rVV10 run on MgCu2Cl6 in C2/m finished: V/N = 21.3 Å3/atom
r2SCAN+D3(BJ) run on C20H20F6O4PS12 in P-1 finished: lowest ω_opt(Γ) (< 0 if imaginary) = 36.29 cm^-1
RS-DDH run on FeC6Ge2N6 in P-3, cell parameters taken from FeC6Sn2N6 finished: computed E_gap = 5.91 eV
r2SCAN+D3(BJ) run on C7H4F2Se in P21/m finished: compression modulus = 8 GPa
r²SCAN run on Sr2Fe4GeP3 in Amm2 finished: electronic DOS in a window of about ±0.2 eV centered on the Fermi energy = 0.536 states/eV per atom
MACE-MPA-0 (machine-learned potential) run on MgCo2 in Fd-3m finished: polycrystalline P-wave velocity = 5.913 km/s, vt (polycrystal) = 3.126 km/s, Debye temperature from elastic wave velocities = 437.2 K
rMS-RPBEl run on Pt4AuNi5 in P4/mmm, spin-restricted finished: electronic DOS in a window of about ±0.4 eV centered on the Fermi energy = 1.557 states/eV per atom
DFT-LDA run on Ba2SrScTi2O9 in P-3m1 finished: V/N = 12.5 Å3/atom